Computed values

compound	symmetry	system	theory	remark	result
TiC	Fm-3m	dissolved Ag, rich limits set by the pure elements or spontaneous vacancies, ignoring other compounds	PBEsol on r2SCAN geometries	the same calculation in r2SCAN missed its lab check	activation energy for C-vacancy-mediated diffusion at equilibrium under Ti-rich conditions, referenced to the most stable site 2.86 eV; equilibrium activation energy for diffusion by the C vacancy mechanism, relative to its most stable site (C-rich limit) 3.53 eV
TaC	Fm-3m	dissolved Ni, rich limits set by the pure elements or spontaneous vacancies, ignoring other compounds	r2SCAN	this method missed its lab check	activation energy for C-vacancy-mediated diffusion at equilibrium under Ta-rich conditions, referenced to the most stable site 2.66 eV; equilibrium activation energy for diffusion by the C vacancy mechanism, relative to its most stable site (C-rich limit) 3.76 eV